Computed values

## WMoO6 (P212121)
hybrid DFT (HSE06) results
total magnetic moment per atom: 0.00 Bohr magnetons per atom

## GaNb3N6 (F222)
DFT (r2SCAN) results
total magnetic moment per atom: 0.00 Bohr magnetons per atom

## PtCu2P2 (Cmmm, #65)
r²SCAN+rVV10 results
total magnetic moment per atom: 0.00 Bohr magnetons per atom

## Ba8Mn8O21 (C2, #5)
DFT (r2SCAN) results
total magnetic moment per atom: 0.00 Bohr magnetons per atom

## MnIr (P4/mmm, #123)
DFT-PBEsol results
total magnetic moment per atom: 0.00 Bohr magnetons per atom

## PbY2ZrO6 (C2, #5)
DFT (r2SCAN) results
total magnetic moment per atom: 0.00 Bohr magnetons per atom

## InGa2Ge3 (Ama2, #40)
DFT (r2SCAN) results
total magnetic moment per atom: 0.00 Bohr magnetons per atom

## Fe7SiO12 (Fdd2, #43)
r²SCAN+U results
remark: the magnetic order is undecided
total magnetic moment per atom: 0.20 Bohr magnetons per atom

## PF3 (phosphorus trifluoride) (P63, #173)
r²SCAN+rVV10 results
total magnetic moment per atom: 0.00 Bohr magnetons per atom

## SnGe2Sb (R-3m, #166)
r²SCAN+rVV10 results
total magnetic moment per atom: 0.00 Bohr magnetons per atom

## MnInSi (P21, #4)
DFT (r2SCAN) results
remark: the magnetic order is undecided
total magnetic moment per atom: 0.69 Bohr magnetons per atom

## CoNb2Mo2S8 (Imm2, #44)
r²SCAN+rVV10 results
total magnetic moment per atom: 0.00 Bohr magnetons per atom

## FePtSi2 (Pmn21, #31)
DFT (r2SCAN) results
total magnetic moment per atom: 0.00 Bohr magnetons per atom

## Zr3MoN5 (P-1, #2)
r²SCAN+rVV10 results
total magnetic moment per atom: 0.00 Bohr magnetons per atom

## Co2Zn3Sb4 (C2/m)
r²SCAN+rVV10 results
total magnetic moment per atom: 0.00 Bohr magnetons per atom

## As2Te3 (arsenic telluride) (Cmc21, #36)
r²SCAN+D4 results
total magnetic moment per atom: 0.00 Bohr magnetons per atom

## CaTiO3 (calcium titanate) (R3c, #161)
DFT (r2SCAN) results
total magnetic moment per atom: 0.00 Bohr magnetons per atom

## Rh4Ga2P (P4/mmm, #123)
DFT (r2SCAN) results
total magnetic moment per atom: 0.00 Bohr magnetons per atom

## delafossite silver aluminate (R-3m, #166)
DFT (r2SCAN) results
total magnetic moment per atom: 0.00 Bohr magnetons per atom

## CuWO4 (I41/a)
r²SCAN+U results
total magnetic moment per atom: 0.00 Bohr magnetons per atom

## Mn2GeSe5 (P-1, #2)
r²SCAN+rVV10 results
total magnetic moment per atom: 1.00 Bohr magnetons per atom

## NiAuS2 (R-3m, #166)
DFT (r2SCAN) results
total magnetic moment per atom: 0.00 Bohr magnetons per atom

## CsLiMgCl4 (P63)
DFT (r2SCAN) results
total magnetic moment per atom: 0.00 Bohr magnetons per atom

## V2SiSe5 (C2/m, #12)
r²SCAN+rVV10 results
remark: the magnetic order is undecided
total magnetic moment per atom: 0.50 Bohr magnetons per atom